DFT results

Within PET-OMAD-S (machine-learned potential), ordered SiSe₁.₅S₀.₅ (C2) is found to have an energy of formation of -0.5 eV/atom.
Hf2GaN (P63/mmc) was studied in r2SCAN, where its energy of formation equals -1.2 eV/atom.
Ir2CuAl (P4mm) was studied in LDA, where its energy of formation equals -0.2 eV/atom.
ScZn₃AlO₆ (R3m) was studied in MACE-MPA-0 (machine-learned potential), where its energy of formation equals -2.4 eV/atom.
Lu₂SnSe (R-3m) was studied in PBEsol, where its energy of formation equals -1.1 eV/atom.
Within PET-OMAD-S (machine-learned potential), K₄Li₄SeSTe₂ (I4mm) is found to have an energy of formation of -1.1 eV/atom.
Within SevenNet-l3i5 (machine-learned potential), ZrGeO₄ (zirconium orthogermanate) (Cmmm) is found to have an energy of formation of -2.4 eV/atom.
Within r2SCAN, B₅PAs₂Sb₂ (Imm2) is found to have an energy of formation of 0.1 eV/atom.
ordered InP₀.₅Sb₀.₅ (Cm) was studied in SCAN+rVV10, where its energy of formation equals -0.2 eV/atom.
PbSn₄Se₅ (R-3m) was studied in LAK (remark: doubtful: it includes the strain energy of another functional's geometry), where its energy of formation equals -0.4 eV/atom.
Within HSE06, HfSeH₂ (Pmn2₁) is found to have an energy of formation of -0.9 eV/atom.
YHfIrZn (F-43m) was studied in r2SCAN, where its energy of formation equals -0.6 eV/atom.
Within PET-OMat-S (machine-learned potential), AsGa3N4 (R3m) is found to have an energy of formation of -0.1 eV/atom.
PtRhCuAl₃ (Pmm2) was studied in r2SCAN, where its energy of formation equals -0.4 eV/atom.
Pd2LiSn (Fm-3m) was studied in AM05 (remark: doubtful: it includes the strain energy of another functional's geometry), where its energy of formation equals -0.6 eV/atom.
LiBrF2 (P63/mmc) was studied in LDA (remark: doubtful: it includes the strain energy of another functional's geometry), where its energy of formation equals -1.9 eV/atom.